{"compound": "ordered HfSn0.5Ge0.5O4", "space_group": "Pmmm, No. 47", "system": "neutral Ge vacancy (VGe), 48-atom cell, from the pure elements", "method": "PBEsol", "E_form [eV]": 10.4}
{"compound": "CsH5P2O8", "space_group": "P-1, No. 2", "system": "neutral O vacancy (VO) (site 7 of 8), 32-atom cell, from the pure elements", "method": "HSE06", "E_form [eV]": 3.6}
{"compound": "dinickel diphosphate", "space_group": "C2/m, No. 12", "system": "neutral O vacancy (VO) (site 1 of 3), 33-atom cell, from the pure elements", "method": "r2SCAN+rVV10", "remark": "not the ground state; doubtful: it includes the strain energy of another functional's geometry", "E_form [eV]": 3.8}
{"compound": "LaFeAl11", "space_group": "P-1", "system": "neutral La-on-Al antisite (next to 8 Al and 1 Fe), 26-atom cell, from the pure elements", "method": "WC", "remark": "doubtful: it includes the strain energy of another functional's geometry", "E_form [eV]": 1.8}
{"compound": "AlB5P4As2", "space_group": "P3m1, No. 156", "system": "neutral B vacancy (VB) (site 3 of 5), 36-atom cell, from the pure elements", "method": "r2SCAN", "E_form [eV]": 3.5}
{"compound": "Ca2Ir2Al3", "space_group": "C2/m, No. 12", "system": "neutral Ca vacancy (VCa), 28-atom cell, from the pure elements", "method": "OFR2", "remark": "doubtful: it includes the strain energy of another functional's geometry", "E_form [eV]": 2.9}
{"compound": "ordered Zr0.2Ti0.8S2", "space_group": "P-3m1, No. 164", "system": "neutral O in an interstitial position (O(i)), 45-atom cell, from the pure elements", "method": "BEEF-vdW", "remark": "doubtful: it includes the strain energy of another functional's geometry", "E_form [eV]": -0.7}
{"compound": "Ge3Si8C", "space_group": "Cm, No. 8", "system": "neutral Ge vacancy (VGe) (next to 1 C), 36-atom cell, from the pure elements", "method": "PBEsol", "E_form [eV]": 0.9}
{"compound": "Rb2Se5", "space_group": "C2/m, No. 12", "system": "neutral Rb vacancy (VRb), 28-atom cell, Se-rich", "method": "SCAN", "remark": "doubtful: it includes the strain energy of another functional's geometry", "E_form [eV]": 0.7}
{"compound": "CdHg3S2Te2", "space_group": "Amm2", "system": "neutral S vacancy, 32-atom cell, from the pure elements", "method": "HSE06", "remark": "doubtful: it includes the strain energy of another functional's geometry", "E_form [eV]": 1.0}
{"compound": "PdAgCu4Sn2", "space_group": "Pm, No. 6", "system": "neutral Sn antisite on the Cu site (SnCu) (site 1 of 4), 32-atom cell, from the pure elements", "method": "r2SCAN", "E_form [eV]": 0.9}
{"compound": "Be2Zn5S4Se3", "space_group": "R3m, No. 160", "system": "neutral Zn self-interstitial (Zn(i)), 56-atom cell, from the pure elements", "method": "PET-OMat-S (machine-learned potential)", "E_form [eV]": 3.1}
{"compound": "La3Pt2Cu2Ge4", "space_group": "Immm", "system": "neutral La vacancy (14-fold site), 33-atom cell, from the pure elements", "method": "PET-OMat-S (machine-learned potential)", "E_form [eV]": 3.5}
{"compound": "Sr2MgAu4Si3", "space_group": "P-4m2, No. 115", "system": "neutral Mg vacancy (VMg), 40-atom cell, from the pure elements", "method": "PBEsol", "E_form [eV]": 1.0}
{"compound": "Sn3BiTe4", "space_group": "R-3m, No. 166", "system": "neutral O in an interstitial position (O(i)), 32-atom cell, from the pure elements", "method": "PBEsol", "E_form [eV]": -1.5}
{"compound": "Ba2V2O5", "space_group": "P4/mmm, No. 123", "system": "neutral vanadium vacancy (Vac(V)), 36-atom cell, from the pure elements", "method": "HSE06", "remark": "doubtful: it includes the strain energy of another functional's geometry", "E_form [eV]": -6.2}
{"compound": "CaZn2AlSi", "space_group": "I-4m2, No. 119", "system": "neutral Zn antisite on the Si site (ZnSi), 25-atom cell, from the pure elements", "method": "MS-B86bl", "remark": "doubtful: it includes the strain energy of another functional's geometry", "E_form [eV]": -0.2}
{"compound": "CdGa4O7", "space_group": "C2/c", "system": "neutral O interstitial, 24-atom cell, from the pure elements", "method": "SevenNet-l3i5+D3(BJ) (machine-learned potential)", "E_form [eV]": 1.5}
{"compound": "Cd3Sn3WO12", "space_group": "R3", "system": "neutral Cd-on-Sn antisite, 38-atom cell, from the pure elements", "method": "r2SCAN", "E_form [eV]": 4.6}
{"compound": "Zr2NbMoS8", "space_group": "Imm2", "system": "neutral S vacancy (site 1 of 4), 24-atom cell, from the pure elements", "method": "PET-MAD-S 1.6 (machine-learned potential)", "remark": "doubtful: it includes the strain energy of another functional's geometry", "E_form [eV]": 2.9}
{"compound": "La3PSe2", "space_group": "Immm, No. 71", "system": "neutral P antisite on the Se site (PSe), 30-atom cell, from the pure elements", "method": "r2SCAN", "E_form [eV]": 0.7}
{"compound": "CaIn6Sn", "space_group": "P4/mmm, No. 123", "system": "neutral In vacancy (VIn) (site 1 of 2), 32-atom cell, from the pure elements", "method": "r2SCAN", "remark": "doubtful", "E_form [eV]": 0.5}
{"compound": "Mg2IrCu3", "space_group": "R-3m", "system": "neutral Ir-on-Mg antisite, 24-atom cell, from the pure elements", "method": "r2SCAN", "E_form [eV]": 1.4}
{"compound": "Ca3Mg7In4", "space_group": "P-1, No. 2", "system": "neutral H in an interstitial position (H(i)), 28-atom cell, from the pure elements", "method": "r2SCAN+D3(BJ)+SOC", "remark": "doubtful: it includes the strain energy of another functional's geometry", "E_form [eV]": 0.1}